r²SCAN ΔSCF gives an O atom (neighbours Ga at 1.86 Å (which has 4 O), Ga at 1.93 Å (3 O), Zn at 2.06 Å (5 O), In at 2.51 Å (5 O); 2.58 Å from the defect) at an O vacancy holding one H (charge +1; as H on metal; the missing O was bonded to 2 In, 1 Ga and 1 Zn; nearest metals Ga at 1.8 Å, Zn at 2.2 Å, In at 2.6 Å, In at 2.8 Å and Ga at 3.3 Å) in amorphous InGaZnO4 (cooled at 270 K/ps) (remark: not checked against measurements; a learned potential made the glass; without the cell's charged background, about 0.2 eV higher per unit of positive charge) an O 1s core-level shift (CLS) from the mean O binding energy in the pristine film of 0.40 eV.